Simulation summary

| Crystal | Symmetry | Functional | Result |
|---|---|---|---|
| Sr2Pt2In | C2/c | DFT-r2SCAN | In quadrupolar coupling constant C_Q (absolute value) 113 MHz; highest In NQR frequency 18.8 MHz |
| LaMoO₄ | I4₁/a, tetragonal | r²SCAN+U | Mo quadrupolar coupling constant C_Q (absolute value) 2.08 MHz; highest Mo NQR frequency 0.624 MHz; EFG V_zz (O) 3.97 ×10²¹ V/m²; (V_xx − V_yy)/V_zz at the O site 0.99; O quadrupolar coupling constant C_Q (absolute value) 2.46 MHz; highest O NQR frequency 0.652 MHz |
| Br₆LiRuTl | P312, trigonal | r²SCAN+rVV10 | Br quadrupolar coupling constant C_Q (absolute value) 274 MHz; highest Br NQR frequency 140 MHz |
| NbO2I | Pnma | r²SCAN+rVV10 | I quadrupolar coupling constant C_Q (absolute value) 630 MHz; highest I NQR frequency 189 MHz |
| CuGaSc₄Zn₂ | R-3m, rhombohedral | DFT-r2SCAN | Zn quadrupolar coupling constant C_Q (absolute value) 1.04 MHz; highest Zn NQR frequency 0.312 MHz; EFG V_zz (Ga) -0.70 ×10²¹ V/m²; (V_xx − V_yy)/V_zz at the Ga site 0.00; Ga quadrupolar coupling constant C_Q (absolute value) 2.88 MHz; highest Ga NQR frequency 1.44 MHz |
| AsBrHg₃O₄ | P2₁3, cubic | DFT-r2SCAN | Br quadrupolar coupling constant C_Q (absolute value) 34.8 MHz; highest Br NQR frequency 17.4 MHz |
| AsInSeZn | R3m, rhombohedral | r²SCAN+rVV10 | In quadrupolar coupling constant C_Q (absolute value) 191 MHz; highest In NQR frequency 31.8 MHz; EFG V_zz (As) -2.58 ×10²¹ V/m²; (V_xx − V_yy)/V_zz at the As site 0.00; As quadrupolar coupling constant C_Q (absolute value) 19.4 MHz; highest As NQR frequency 9.70 MHz |
| Cl₃IMn | P2₁/c, monoclinic | r²SCAN+U+rVV10 | I quadrupolar coupling constant C_Q (absolute value) 2054 MHz; highest I NQR frequency 608 MHz |